Simulation summary

According to LDA, Sb impurity in Ag at 300 °C has a solute–vacancy exchange migration energy Em of 0.540 eV and a log10 of the impurity diffusion coefficient in cm² s⁻¹ of -16.00.
At the GGA-PBEsol level, Al impurity in Cu at 650 °C shows a solute–vacancy exchange migration energy Em of 0.613 eV and a solute relaxation volume Ω_rel of 2.55 Å3.